crystal & case & theory & remark & parent-crystal ΔE vs. bulk monoclinic (P21/c) [meV per cation] \\
\hline
Pca2_1 Hf0.5Zr0.5O2 (001) slab in vacuum (8 cation layers) & [001] polar axis, layer-by-layer Hf/Zr ordering, H2O adsorption on both faces (2 per face per 26 Å²), faces assigned by as-cut polarity & LDA on r2SCAN+rVV10 geometries & not checked against measurements & 43.9 \\